near-interface O vacancy in SiO2/Si(001), 0.0 Å into the Si from interface 1, total charge 0, reaction: among the atoms of Si-Si + HCl, a step that breaks Si-Si and Cl-H and forms Si-H, Si-H and Si-Cl; r2SCAN meta-GGA (remark: one path at one site in one model; not checked against measurements); relative energy of the initial state (zero: separated neutral site and HCl gas molecule) 0.67 eV; ΔE_FS vs. neutral site + HCl(g) 1.21 eV